## Sb (antimony) [No. 221]
WC results
remark: doubtful
near-Fermi-level density of states (DOS, window half-width ≈ 0.2 eV): 0.498 states/eV per atom